Computed values

formula, system, theory, remark, optical dielectric constant normal to the c-axis, "ε∞,∥"
In-doped wurtzite GaN with In on 33.3% of cation sites, "(0001) film, 0% biaxial strain, one Ga32In16N48 SQS", PBEsol, the same calculation in r2SCAN+rVV10 missed its lab check, 6.88, 7.10